{"formula": "monoclinic Co2NiCu", "sg": "Cm, monoclinic", "xc": "LDA", "lattice parameter along the a axis [Å]": 8.916, "b [Å]": 2.433, "cell parameter along the c axis [Å]": 4.247, "density [g/cm3]": 9.725, "mean NN distance [Å]": 2.394, "conventional unit cell angle β [°]": 117.1}
{"formula": "triclinic CsSb2Se4", "sg": "P-1, triclinic", "case": "+3% biaxial (001) strain at constant perpendicular cell length", "xc": "PBEsol", "mean NN distance [Å]": 2.727, "minimum first-shell distance around Cs [Å]": 3.645, "longest center-to-vertex distance in the Cs coordination polyhedron [Å]": 4.427}
{"formula": "orthorhombic ordered Sn0.5Si0.5O2", "sg": "Cmmm, orthorhombic", "case": "under +6.75% shear between [001] and [010]", "xc": "MACE-MPA-0 (machine-learned potential)", "strain energy per atom [meV/atom]": 12.29, "τ [GPa]": 5.686}
{"formula": "GeBi2Te4", "case": "sheet, uniaxially strained in-plane by -0.5%, normal to a shortest lattice vector", "xc": "PBE", "calculated energy band gap [eV]": 0.33}
{"formula": "NiAs-type SnCu", "case": "uniaxial strain ε = +2.25% along [0001]", "xc": "PBE", "remark": "doubtful", "strain energy per atom [meV/atom]": 3.801}
{"formula": "cubic Ti4PdPt3Si4", "sg": "P-43m, cubic", "xc": "LDA", "direction-averaged hole mass mh (harmonic mean) [m0]": 0.803}
{"formula": "ScInN2", "sg": "P-3m1", "xc": "PET-OMAD-S (machine-learned potential)", "ΔHf [eV atom⁻¹]": -0.95}
{"formula": "trigonal PbMgSeTe", "sg": "P3m1, trigonal", "xc": "PBE", "low-frequency dielectric constant": 10.2}